We ran LAK on r²SCAN geometries on a Zn atom (bonded to 4 O; 2.53 Å from the defect) at interstitial H (charge +1; as a hydroxyl; nearest metals Zn at 2.5 Å, In at 2.6 Å, In at 2.7 Å, Zn at 2.9 Å and In at 3.1 Å) in amorphous 2:1:2 indium-gallium-zinc oxide (remark: such values missed their lab check; a learned potential made the glass) and found that its ⁶⁷Zn C_Q is -16.3 MHz.